Simulation summary

beta-silicon nitride, P incorporated on the Si sublattice (P_Si), charge +1, Cs symmetry, atom: the defect's P, with 4 N as neighbours / HSE06 at r2SCAN's lattice / largest wavenumber from the one-atom partial Hessian (rest of the lattice frozen): 649 cm^-1
the reaction SiH4* → SiH3* + H* on Si-terminated C54-TiSi2(111) precovered with 10.3 Cl per nm², 1.36 nm² cell / harmonic transition-state theory on r2SCAN+rVV10//rev-vdW-DF2 (remark: the same calculation in rev-vdW-DF2 missed its lab check on clean surfaces' barriers; the surface itself rearranges; the layer rearranges into a lower form than its reference; an adsorbed state may be short-lived; the layer has a lower arrangement that the search missed; counts from the reactant's rearranged layer; the top may be too high, as its layer is in a higher form than the reactant's; may include a further rebuilding of the surface) / log10(k_rev/s⁻¹) at 300 °C, per site at unit coverages: 5.5
HfCp2Me2 adsorbed on dried amorphous SiO2, with strained, exposed Si and 1.4 free OH per nm², coverage 0.69 per nm², intact / r2SCAN+rVV10 (remark: this method missed its lab check; one small patch, and a learned potential made the glass; the surface is metastable, as it has a lower form; at best metastable, as a reacted form is lower in r2SCAN+rVV10) / energy of adsorption, negative when adsorption is favorable: -1.30 eV
gaseous RuHF, name: fluorohydridoruthenium / B2GP-PLYP-D3(BJ)//ωB97X-D3(BJ) (remark: not checked against measurements; a ground state's spin is unsure) / adiabatic ionization energy: 8.94 eV / vertical electron affinity: 1.80 eV / EA (adiabatic): 1.92 eV
Mo(110) with half a monolayer of O adsorbed at three-fold hollows in a (2×1) pattern, C atom (in C6H16NSi; bonded to 3 H and C; one of 4 alike) of reacted SiH3(NiPr2) (split into C6H16NSi (on O) and H (on Mo)), coverage 0.89 per nm² / PBEsol ΔSCF on r2SCAN+rVV10 geometries (remark: its lab check passed, but had no case like this; other products may be lower; the hole is probably overscreened in this small cell) / C 1s core-level binding energy (CLBE, Fermi-level reference, aligned to one measured peak): 285.28 eV
second transition state for Ga–P bond cleavage in Ga(OH)2(H2O)-PH2 (GaP cluster model) by HF in aqueous solution, 4 further explicit waters, etchant at 1 mol/L, a path on which the metal first binds the new group; at this point: Ga-F forms / ωB97M-V/SMD//B3LYP-D4 / WBI(Ga–P_leaving): 0.70 / net atomic charge of the gallium centre from intrinsic atomic orbitals: 1.18 e / IAO partial charge of the leaving phosphorus atom: 0.36 e / Wiberg bond order (WBO) of the forming gallium–fluorine bond: 0.12
Heusler YAu2In (space group Fm-3m, no. 225), r2SCAN structure / LAK / ρ₀λ product (constant mean free path approximation): 11.9 ×10⁻¹⁶ Ω m²
the aqueous cleavage of the Si-H bond of Si(OSiH3)(SiH3)2-H (a cluster model of silicon's native oxide) by OH⁻, 3 further explicit waters, etchant at 1 mol/L, associative path / ωB97M-V/SMD//B3LYP-D4 (remark: this method missed its lab check; rough, as its top isn't a saddle) / gas-phase ΔEel part of the activation Gibbs energy at 25 °C: -32.4 kJ/mol / implicit-solvent correction to the activation free energy at 25 °C: 8.1 kJ/mol / zero-point vibrational energy (ZPVE) contribution to the Gibbs energy of activation at 25 °C: 8.3 kJ/mol / ΔH‡_thermal (25 °C, excl. ZPE): 1.4 kJ/mol / −TΔ‡S (25 °C): 51.1 kJ/mol
Mo((CH3)3CN)2(NH) adsorbed on Mo/N-terminated β-Mo2N(001) / r2SCAN+rVV10//rev-vdW-DF2 (remark: the same calculation in rev-vdW-DF2 missed its lab check) / formation energy ΔEf with respect to solid molybdenum and gaseous CH4, NH3 and H2: 3.22 eV
BiSbTe3 (space group P2/m, no. 10), Ta incorporated on the Bi sublattice (Ta_Bi), an ordered alloy / r2SCAN+rVV10 with HSE06 band edges (remark: an unsure finite-size correction; spin-orbit coupling matters here, and is left out; less sure for a partly filled d or f shell; a charge may not be stable; this method missed its lab check) / charge-state transition level (2+/+) referenced to the VBM: 0.45 eV / charge-state transition level (2+/+) under the CBM: 0.16 eV / charge-state transition level (+/0) referenced to the VBM: 0.51 eV / charge-state transition level (+/0) under the CBM: 0.09 eV
titanium aluminide (space group P4/mmm, no. 123), random distribution of aluminum vacancies, 11.8 per 100 lattice sites, or 24% of the Al sites / DFT (PBEsol) (remark: the lattice partly rebuilt itself on relaxing; a cell changed shape, which a film might not allow) / smallest nearest-neighbour separation between aluminum atoms: 2.49 Å / closest Al···Ti contact: 2.47 Å / smallest nearest-neighbour separation between titanium atoms: 2.32 Å
hydrogenated amorphous silicon carbonitride (SiCN:H) with 39% H (modelled as Si36N22C28H54), reaction Si-CH3 + H2S → Si-SH + CH4 of one molecule with one Si-CH3 bond, lowest found in a search over such bonds / rev-vdW-DF2 on r2SCAN+rVV10 geometries (remark: the same calculation in r2SCAN+rVV10 missed its lab check on reaction energies; the glass is a bond-switching model) / reaction energy (relative to the gas-phase molecule and pristine glass, by-product in the gas phase, negative if exothermic): -1.03 eV